DFT results

Task: estimate the derived from AMSET without the carriers' screening of phonons (r2SCAN's bands fitted to HSE06's, with spin-orbit coupling), and from the phonons' Boltzmann equation (r2SCAN+rVV10) result for Ga2SbSe4 [P4/nnc, no. 126].
Answer: peak n-type ZT at 900 K with the lattice thermal conductivity scaled from 300 K 0.385

Task: estimate the r2SCANh result for strontium pyrotantalate [Cmcm, no. 63].
Answer: calculated min. direct gap 4.33 eV, calculated band gap including spin-orbit coupling 4.29 eV, mass per unit volume 7.03 g/cc and ΔE vs. competing phases -12 meV per atom
In experiments on it, the band gap is 4.5 eV and the band gap is 4.6 eV (powder).

Task: estimate the r²SCAN result for Hf6CoSb2 [P-62m, no. 189].
Answer: magnetic moment 0.00 μB per atom

Task: estimate the TASK result for scheelite-type LuVO4 [I41/a].
Answer: calculated difference between the minimum direct gap and the fundamental gap with the TASK functional 0.00 eV